{"formula": "ScxNp1−xN (x = 0.733)", "sg": "Fm-3m", "case": "random substitutional alloy", "xc": "DFT-r2SCAN", "mixing energy [meV/atom]": 54.4, "interaction parameter [eV per shared site]": 0.556, "net spin moment [μB/atom]": 0.44, "density [g/cm³]": 7.36, "volume above Vegard's law [%]": 0.6}
{"formula": "MgWxMo1−xO4 (x = 0.75)", "sg": "P2/c", "case": "random substitutional alloy", "xc": "DFT-r2SCAN", "mixing energy [meV/atom]": -0.1, "interaction parameter [eV per shared site]": -0.002, "density [g/cm³]": 6.34, "volume above Vegard's law [%]": 0.0}
{"formula": "W1.25Ta3.75Si3", "sg": "I4/mcm", "case": "random alloy", "xc": "DFT-r2SCAN", "mixing energy [meV/atom]": -11.3, "interaction parameter [eV per shared site]": -0.096, "density [g/cm³]": 13.4, "volume above Vegard's law [%]": -0.1}
{"formula": "HfxNb1−xO2 (x = 0.75)", "sg": "P2_1/c", "case": "random substitutional alloy", "xc": "DFT-r2SCAN", "mixing energy [meV/atom]": 17.7, "interaction parameter [eV per shared site]": 0.283, "density [g/cm³]": 9.16, "volume above Vegard's law [%]": 0.6}
{"formula": "InxGa1−xSe (x = 0.625)", "sg": "P-6m2", "case": "random substitutional alloy", "xc": "r2SCAN+rVV10", "mixing energy [meV/atom]": 12.4, "interaction parameter [eV per shared site]": 0.105, "density [g/cm³]": 5.32, "volume above Vegard's law [%]": 0.4}
{"formula": "(BixSb1−x)2S3 (x = 0.375)", "sg": "Pnma", "case": "random substitutional alloy", "xc": "r2SCAN+rVV10", "mixing energy [meV/atom]": 0.5, "interaction parameter [eV per shared site]": 0.005, "density [g/cm³]": 5.40, "volume above Vegard's law [%]": 0.2}
{"formula": "CuAlxB1−xSe2 (x = 0.893)", "sg": "I-42d", "case": "random substitutional alloy", "xc": "DFT-r2SCAN", "mixing energy [meV/atom]": 9.6, "interaction parameter [eV per shared site]": 0.400, "density [g/cm³]": 4.86, "volume above Vegard's law [%]": 0.0}
{"formula": "(LaxBi1−x)2Sn2O7 (x = 0.35)", "sg": "Fd-3m", "case": "random substitutional alloy", "xc": "DFT-r2SCAN", "remark": "The cell didn't keep the structure that is given, since the atoms of one kind of site moved 0.31 Å together, so its values are those of a distorted form", "mixing energy [meV/atom]": -15.4, "interaction parameter [eV per shared site]": -0.373, "density [g/cm³]": 7.76, "volume above Vegard's law [%]": 1.5}
{"formula": "Cd0.9Zn0.1SnAs2", "sg": "I-42d", "case": "random alloy", "xc": "r2SCAN+rVV10", "mixing energy [meV/atom]": 2.3, "interaction parameter [eV per shared site]": 0.104, "density [g/cm³]": 5.65, "volume above Vegard's law [%]": 0.0}
{"formula": "CuxAg1−xAlTe2 (x = 0.5)", "sg": "I-42d", "case": "random substitutional alloy", "xc": "r2SCAN+rVV10", "mixing energy [meV/atom]": 5.7, "interaction parameter [eV per shared site]": 0.092, "density [g/cm³]": 5.34, "volume above Vegard's law [%]": -0.1}
{"formula": "La(CuxPd1−x)2Si2 (x = 0.75)", "sg": "I4/mmm", "case": "random substitutional alloy", "xc": "DFT-r2SCAN", "mixing energy [meV/atom]": -0.5, "interaction parameter [eV per shared site]": -0.006, "density [g/cm³]": 6.57, "volume above Vegard's law [%]": 0.2}
{"formula": "Mo0.65Zr0.35S2", "sg": "R3m", "case": "random alloy", "xc": "r2SCAN+rVV10", "mixing energy [meV/atom]": 81.1, "interaction parameter [eV per shared site]": 1.069, "density [g/cm³]": 4.52, "volume above Vegard's law [%]": -0.9}
{"formula": "RhxHf1−xSn (x = 0.75)", "sg": "P2_13", "case": "random substitutional alloy", "xc": "DFT-r2SCAN", "mixing energy [meV/atom]": 57.5, "interaction parameter [eV per shared site]": 0.614, "density [g/cm³]": 10.56, "volume above Vegard's law [%]": 3.2}
{"formula": "Ge1.5Si1.5N4", "sg": "P63/m", "case": "random alloy", "xc": "DFT-r2SCAN", "mixing energy [meV/atom]": 8.6, "interaction parameter [eV per shared site]": 0.080, "density [g/cm³]": 4.34, "volume above Vegard's law [%]": -0.2}
{"formula": "Zr5Ag0.5Al0.5Sb3", "sg": "P6_3/mcm", "case": "random substitutional alloy", "xc": "DFT-r2SCAN", "mixing energy [meV/atom]": -3.7, "interaction parameter [eV per shared site]": -0.131, "net spin moment [μB/atom]": 0.00, "density [g/cm³]": 7.68, "volume above Vegard's law [%]": 0.0}
{"formula": "MgxAg1−xTe (x = 0.625)", "sg": "P6_3mc", "case": "random substitutional alloy", "xc": "r2SCAN+rVV10", "mixing energy [meV/atom]": 59.3, "interaction parameter [eV per shared site]": 0.506, "net spin moment [μB/atom]": 0.00, "density [g/cm³]": 4.71, "volume above Vegard's law [%]": 1.4}
{"formula": "Co2FeGa0.5Si0.5", "sg": "Fm-3m", "case": "random substitutional alloy", "xc": "DFT-r2SCAN", "mixing energy [meV/atom]": -19.6, "interaction parameter [eV per shared site]": -0.314, "net spin moment [μB/atom]": 1.38, "density [g/cm³]": 8.28, "volume above Vegard's law [%]": -0.2}
{"formula": "SrxBa1−xWO4 (x = 0.35)", "sg": "I4_1/a", "case": "random substitutional alloy", "xc": "DFT-r2SCAN", "mixing energy [meV/atom]": 6.1, "interaction parameter [eV per shared site]": 0.161, "density [g/cm³]": 6.34, "volume above Vegard's law [%]": 0.1}
{"formula": "Sc0.25Mg0.75Ni2Sn", "sg": "Fm-3m", "case": "random alloy", "xc": "DFT-r2SCAN", "mixing energy [meV/atom]": 4.8, "interaction parameter [eV per shared site]": 0.102, "density [g/cm³]": 7.62, "volume above Vegard's law [%]": 0.2}
{"formula": "PbxCr1−xTe (x = 0.867)", "sg": "Fm-3m", "case": "random substitutional alloy", "xc": "r2SCAN+rVV10", "mixing energy [meV/atom]": 38.6, "interaction parameter [eV per shared site]": 0.668, "net spin moment [μB/atom]": 0.27, "density [g/cm³]": 7.94, "volume above Vegard's law [%]": 0.8}
{"formula": "IrAs0.75P2.25", "sg": "Im-3", "case": "random substitutional alloy", "xc": "DFT-r2SCAN", "mixing energy [meV/atom]": 24.3, "interaction parameter [eV per shared site]": 0.173, "density [g/cm³]": 7.77, "volume above Vegard's law [%]": 0.1}
{"formula": "CaVRhO4", "sg": "P2_1/c", "case": "random substitutional alloy", "xc": "r2SCAN+U", "mixing energy [meV/atom]": 4.3, "interaction parameter [eV per shared site]": 0.060, "density [g/cm³]": 5.70, "volume above Vegard's law [%]": 0.2}
{"formula": "FexMn1−xPd (x = 0.25)", "sg": "P4/mmm", "case": "random substitutional alloy", "xc": "DFT-r2SCAN", "mixing energy [meV/atom]": 44.5, "interaction parameter [eV per shared site]": 0.474, "density [g/cm³]": 9.24, "volume above Vegard's law [%]": 0.5}
{"formula": "FeRhO3", "sg": "R-3c", "case": "random substitutional alloy", "xc": "r2SCAN+U", "mixing energy [meV/atom]": 20.4, "interaction parameter [eV per shared site]": 0.204, "net spin moment [μB/atom]": 0.00, "density [g/cm³]": 6.60, "volume above Vegard's law [%]": 0.4}